[rev-vdW-DF2] the reaction MoO(OH)N* → MoON* + OH* on Mo/N-terminated β-Mo2N(001) (remark: this method missed its lab check): barrier height from the adsorbed reactant to the transition state = 1.09 eV
[optB88-vdW//rev-vdW-DF2] CHNH(a) → HCN(a) + H(a) on the W(110) facet (remark: the same calculation in rev-vdW-DF2 missed its lab check): barrier height from the adsorbed reactant to the transition state = 1.03 eV